Computed values

Crystal, Space group, Theory, Result
tetragonal Hf2NbGe, P4/mmm, r2SCAN, states at Fermi level with spin-orbit coupling 0.72 per eV per atom
triclinic C26H36Cd2N2S6, P-1, HSE06, calculated band gap 3.6 eV